Computed values

Task: estimate the PBE+D3(BJ) result for a sheet of InGaSSe in R3m (2 layers) (remark: doubtful).
Answer: electron affinity 4.70 eV

Q: What does r2SCAN give for Cs2TeI6(111) in Fm-3m (20.1 Å thick layer)?
A: The electron affinity is 4.26 eV.

Task: estimate the LDA result for the (001) surface of TiGeO4 in I41/a (5.1 Å film).
Answer: electron affinity 4.85 eV

Task: estimate the r²SCAN+rVV10 result for LiPbOI(010) in C2/m (4.1 Å thick layer).
Answer: electron affinity 2.05 eV

Task: estimate the r2SCAN result for zinc blende SiGe(110) (H-terminated 3.9 Å slab).
Answer: electron affinity 2.73 eV

Q: What does HSE06@PBE give for MgZnO2(11-20) in P3m1 (8.2 Å thick layer)?
A: The electron affinity is 3.44 eV.

Q: What does HSE06@PBE give for an atomically thin sheet of In6TeSe3S2 (remark: doubtful)?
A: The electron affinity is 4.15 eV.

Q: What does LDA give for the (010) surface of HfSiO4 in Cmmm (13.0 Å film)?
A: The electron affinity is 6.11 eV.

Task: estimate the HSE06 result for the (110) surface of zinc-blende TiC in F-43m (11.7 Å film).
Answer: electron affinity 3.09 eV

Task: estimate the PBEsol result for the (100) surface of cristobalite-type BAsO4 in I-4 (9.0 Å film).
Answer: electron affinity 5.35 eV

Task: estimate the r2SCAN result for Pb3SSeTe(11-20) in P3m1 (8.9 Å thick layer).
Answer: electron affinity 3.49 eV

Task: estimate the optB88-vdW result for an atomically thin sheet of PtPBr in P3m1 (2-layer) (remark: doubtful).
Answer: electron affinity 4.71 eV

Q: What does PBE+D3(BJ) give for an atomically thin sheet of Mo3S4Te2 in Cm (2-layer) (remark: doubtful)?
A: The electron affinity is 3.37 eV.

Q: What does PBEsol give for w-InN(10-10) (6.1 Å thick layer)?
A: The electron affinity is 4.62 eV.
Experimentally, InN (P63mc) has an electron affinity of 5.8 eV.

Task: estimate the PBE result for Cd2Hg2S3Se(11-20) in P3m1 (4.3 Å thick layer).
Answer: electron affinity 4.05 eV

Task: estimate the PBEsol result for Si2GeN4(010) in P2_1/m (5.9 Å thick layer).
Answer: electron affinity 4.55 eV

Task: estimate the PBE result for diaspore-type HGaO2(010) (6.0 Å thick layer).
Answer: electron affinity 4.37 eV

Task: estimate the PBE result for Cd2SSe(100) in Pmn2_1 (8.3 Å thick layer).
Answer: electron affinity 4.10 eV

Task: estimate the PBE result for GaAlAsSb(11-20) in P3m1 (6.3 Å thick layer).
Answer: electron affinity 4.48 eV

Task: estimate the r2SCAN result for a thin (010)-oriented layer of KO3Cl (film thickness ~11 Å).
Answer: electron affinity 1.41 eV

Task: estimate the PBEsol result for tetragonal scheelite BiVO4(001) (5.8 Å thick layer).
Answer: electron affinity 4.68 eV

Q: What does HSEsol give for In2AlP2As(11-20) in P3m1 (4.2 Å thick layer)?
A: The electron affinity is 3.41 eV.

Task: estimate the PBE result for tetragonal ZrOS(100) (7.2 Å thick layer).
Answer: electron affinity 4.05 eV

Q: What does PBEsol give for CsRbH2(11-20) in R-3m (10.7 Å thick layer)?
A: The electron affinity is 1.06 eV.

Q: What does PBEsol give for Y2Sc3N5(010) in Immm (9.3 Å thick layer)?
A: The electron affinity is 3.27 eV.

Task: estimate the PBEsol result for the (11-20) surface of YInTeSe in R3m (6.3 Å film).
Answer: electron affinity 3.27 eV

Q: What does r2SCAN give for zinc blende AlP(110) (9.7 Å thick layer)?
A: The electron affinity is 4.56 eV.

Q: What does HSE06@PBE give for CdZn2Se3(11-20) in P3m1 (8.3 Å thick layer)?
A: The electron affinity is 3.92 eV.

Q: What does PBE give for the (11-20) surface of Cd4SeTe3 in R3m (4.6 Å film)?
A: The electron affinity is 3.60 eV.

Task: estimate the LDA result for fluorite-type BaCl2(111) (12.5 Å thick layer).
Answer: electron affinity 1.97 eV

Q: What does TPSS give for a sheet of CdTeMoO6 in P-421m (1 layer)?
A: The electron affinity is 4.76 eV.

Task: estimate the r2SCAN result for Al3PAsSb(010) in Cm (4.1 Å thick layer).
Answer: electron affinity 3.70 eV